crystal	space group	case	method	remark	result
Al1 Cd2 Li1 S6 Zn2	P1	P_S center	r2SCAN+rVV10, against HSE06's band edges	-	acceptor ionisation energy (EA − EV) 1.15 eV; distance of the deepest charge transition level from the closer band edge 1.15 eV; peak position of the acceptor luminescence band 1.80 eV; classical capture barrier 2.14 eV
RbAlAs2S5	P1	Ge on As's site	r2SCAN, against HSE06's band edges	-	acceptor ionisation energy (EA − EV) 1.45 eV; distance of the deepest charge transition level from the closer band edge 1.20 eV
ordered Mg0.8Cd0.2S	I-4	Ag_Cd center	r2SCAN+rVV10, against HSE06's band edges	-	acceptor ionisation energy (EA − EV) 1.69 eV; distance of the deepest charge transition level from the closer band edge 1.69 eV; peak position of the acceptor luminescence band 1.91 eV; classical capture barrier 2.27 eV
Mg2 O16 Pb1 Sn1 Te1 Zn7	C2221	Li_Zn center	r2SCAN, against HSE06's band edges	-	acceptor ionisation energy (EA − EV) 1.10 eV; distance of the deepest charge transition level from the closer band edge 1.10 eV
Al1 Cu1 S3 Zn1	C2221	P_S center	a hydrogen-like model (on r2SCAN's band mass)	a hydrogen-like estimate	acceptor ionisation energy (EA − EV) 0.19 eV; distance of the deepest charge transition level from the closer band edge 0.19 eV
Al2 Ca1 Mg1 S3 Te2	P3m1	Be_Al center	r2SCAN+rVV10, against HSE06's band edges	-	acceptor ionisation energy (EA − EV) 0.62 eV; distance of the deepest charge transition level from the closer band edge 0.62 eV; peak position of the acceptor luminescence band 2.04 eV; classical capture barrier 2.94 eV
As1 Ca2 I2 Rb1	P-3m1	Te_I center	r2SCAN+rVV10, against HSE06's band edges	-	acceptor ionisation energy (EA − EV) 0.45 eV; distance of the deepest charge transition level from the closer band edge 0.45 eV
In1 Na1 O2	R-3m	Ca_In center	r2SCAN, against HSE06's band edges	-	acceptor ionisation energy (EA − EV) 1.09 eV; distance of the deepest charge transition level from the closer band edge 1.09 eV
Be1 S2 Zn1	I-42d	Li_Be center	r2SCAN+rVV10, against HSE06's band edges	-	acceptor ionisation energy (EA − EV) 0.51 eV; distance of the deepest charge transition level from the closer band edge 0.51 eV
AgBS2	I-42d	Be on B's site	a hydrogen-like model (on r2SCAN+rVV10's band mass)	a hydrogen-like estimate	acceptor ionisation energy (EA − EV) 0.14 eV; distance of the deepest charge transition level from the closer band edge 0.14 eV
Na2HfGeO5	Cmc21	Na vacancy	r2SCAN+rVV10, against HSE06's band edges	-	acceptor ionisation energy (EA − EV) 1.29 eV; distance of the deepest charge transition level from the closer band edge 1.29 eV
CuZn10Ga3Al4TaV5N24	P1	Li on Zn's site	r2SCAN, against HSE06's band edges	-	acceptor ionisation energy (EA − EV) 0.31 eV; distance of the deepest charge transition level from the closer band edge 0.31 eV; peak position of the acceptor luminescence band 1.63 eV; classical capture barrier 3.57 eV
La2GaAlO6	R-3	Ca on La's site	r2SCAN, against HSE06's band edges	-	acceptor ionisation energy (EA − EV) 0.70 eV; distance of the deepest charge transition level from the closer band edge 0.70 eV
ordered Mg0.75Cd0.25Te	P-43m	P_Te center	r2SCAN+rVV10, against HSE06's band edges	-	acceptor ionisation energy (EA − EV) 0.70 eV; distance of the deepest charge transition level from the closer band edge 0.70 eV; defect emission peak energy 1.65 eV; classical capture barrier 1.68 eV
Sn5Ge3O12	R-3	N on O's site	r2SCAN+rVV10, against HSE06's band edges	-	acceptor ionisation energy (EA − EV) 0.78 eV; energy depth of the deepest N-related level 0.78 eV
Ba1 Cu2 Ge1 Se4	P3121	As_Se center	r2SCAN, against HSE06's band edges	-	acceptor ionisation energy (EA − EV) 0.77 eV; distance of the deepest charge transition level from the closer band edge 0.77 eV; classical capture barrier 0.94 eV
As3 In1 Mg1 Sn1	Imm2	Ge_As center	r2SCAN+rVV10, against HSE06's band edges	-	acceptor ionisation energy (EA − EV) 0.06 eV; distance of the deepest charge transition level from the closer band edge 0.06 eV
Ba3 O5 Ti1	P4/ncc	K_Ba center	r2SCAN, against HSE06's band edges	-	acceptor ionisation energy (EA − EV) 0.93 eV; distance of the deepest charge transition level from the closer band edge 0.93 eV
DyZnAsO	R-3m	interstitial H	a hydrogen-like model (on r2SCAN's band mass)	a hydrogen-like estimate; 4f levels left out	acceptor ionisation energy (EA − EV) 0.02 eV; distance of the deepest charge transition level from the closer band edge 0.02 eV
As1 Cd1 I1 Zn1	Pna21	Li_Zn center	r2SCAN+rVV10, against HSE06's band edges	-	acceptor ionisation energy (EA − EV) 0.64 eV; distance of the deepest charge transition level from the closer band edge 0.64 eV
MgBe12C5N2	R-3m	Li on Be's site	a hydrogen-like model (on r2SCAN+rVV10's band mass)	a hydrogen-like estimate	acceptor ionisation energy (EA − EV) 0.06 eV; distance of the deepest charge transition level from the closer band edge 0.06 eV
Bi3 Ca13 I9 Se4	R3	Na_Ca center	r2SCAN, against HSE06's band edges	-	acceptor ionisation energy (EA − EV) 0.68 eV; distance of the deepest charge transition level from the closer band edge 0.68 eV; peak position of the acceptor luminescence band 0.84 eV; classical capture barrier 0.36 eV
Zn3BeS4	Pmn21	P on S's site	r2SCAN+rVV10, against HSE06's band edges	-	acceptor ionisation energy (EA − EV) 1.17 eV; distance of the deepest charge transition level from the closer band edge 1.17 eV; peak position of the acceptor luminescence band 2.53 eV; classical capture barrier 4.14 eV
MgAl2TeSeS2	R3m	Mg on Al's site	r2SCAN+rVV10, against HSE06's band edges	-	acceptor ionisation energy (EA − EV) 0.34 eV; distance of the deepest charge transition level from the closer band edge 0.34 eV; defect emission peak energy 1.40 eV; classical capture barrier 0.64 eV